Q: What does LAK with a full core hole on r2SCAN geometries give for an O atom (neighbours Ga at 2.01 Å (which has 5 O), In at 2.11 Å (5 O), In at 2.17 Å (6 O); 2.05 Å from the defect) at an O vacancy (charge +2; the missing O was bonded to 3 In and 1 Ga; nearest metals In at 2.0 Å, In at 2.2 Å, Ga at 2.8 Å, In at 2.8 Å and In at 3.5 Å) in amorphous InGaZnO4 cooled from the melt at 270 K/ps (1 eV line broadening, absolute energy scale set by the measured peak of ZnO) (remark: such values missed their lab check; a learned potential made the glass; the structure isn't a minimum in HSE06; includes a lasting rearrangement of the glass)?
A: The onset of the O K-edge absorption (where the cross-section reaches 0.25 Mb) is 530.95 eV, the centroid of the O K-edge absorption (over 528 to 548 eV) is 538.23 eV, the peak energy of the O K-edge absorption (1st of 3 peaks) is 532.7 eV, the peak energy of the O K-edge absorption (2nd of 3 peaks) is 541.6 eV and the peak energy of the O K-edge absorption (3rd of 3 peaks) is 544.7 eV.